Simulation summary

Crystal	Case	Theory	Remark	Result
bilayer of ZrSSe (S-Zr-Se from the bottom) on PtSe2 in AbC CaB stacking	sites lettered from the bottom, anions in capitals, strained to a common lattice	LDA	not checked against measurements	energy relative to AbC AbC stacking 93.60 meV per unit cell; interlayer spacing between the facing atomic planes 3.450 Å; electrostatic potential step (vacuum above minus below) -269.1 mV
bilayer CdI2 (parallel, AbC BcA stacking)	sites lettered from the bottom, anions in capitals	HSE06-D3(BJ) on r²SCAN+rVV10 geometries	not checked against measurements; sensitive to the layer spacing, which this method didn't relax	energy relative to AbC AbC stacking 3.79 meV per unit cell